Simulation summary

MgPt$_{2}$Al intermetallic (P4/mmm, tetragonal) (-0.5% uniaxial deformation along [001]) was studied in MS0, where its DOS near E$_{F}$ (about ±0.2 eV) equals 0.251 states/eV per atom, its Fermi-surface average of v$_{F}$ equals 8.152 10⁵ m/s, its E(ε) − E(0) equals 0.153 meV atom⁻¹ and its uniaxial stress (tension positive) equals -0.791 GPa.

Within DFT (r2SCAN), silver indium aluminum selenide (Ag$_{3}$InAl$_{2}$Se$_{6}$) (I2$_{1}$2$_{1}$2$_{1}$, orthorhombic) is found to have an electron band mass of 0.15 m₀.